Calculated properties

tetragonal YAg3P (P4mm) by DFT-r2SCAN => average DOS within approximately ±0.4 eV of the Fermi level 0.339 states/eV per atom, maximum zone-centre phonon frequency ω_max of the modelled cell 277.2 cm-1
monoclinic Mg4NbS4O (Cm) by DFT-HSE06 => average DOS within approximately ±0.4 eV of the Fermi level 0.326 states/eV per atom